Simulation summary

DFT-PBEsol gives SnCd4Se5 (No. 139) a density of states within about 0.2 eV of the Fermi level of 0.175 states/eV per atom.
DFT-r2SCAN predicts that AlB3N2P2 (No. 25) has a density of states within about 0.2 eV of the Fermi level of 0.172 states/eV per atom.
DFT-r2SCAN gives Ir5Ga3 (Cmmm) (on the lattice of Co5Ga3) a density of states within about 0.2 eV of the Fermi level of 0.483 states/eV per atom.
DFT-HSE06 gives V2TaHfGe2 (No. 99) a density of states within about 0.2 eV of the Fermi level of 0.263 states/eV per atom.
DFT-PBEsol gives SnAl2ZnLa (No. 107) a density of states within about 0.2 eV of the Fermi level of 0.519 states/eV per atom.
DFT-r2SCAN gives ordered VZr0.5Ti0.5Si2 (No. 6) a density of states within about 0.2 eV of the Fermi level of 0.596 states/eV per atom.
optPBE-vdW predicts that Sc4FeCo (P4/mmm) has a density of states within about 0.2 eV of the Fermi level of 0.655 states/eV per atom, a spin polarisation near the Fermi level of 11.71 % and a largest spin moment on one atom of 0.768 μB.
DFT-PBEsol gives Zn7Cu (Fmmm) a density of states within about 0.2 eV of the Fermi level of 0.297 states/eV per atom.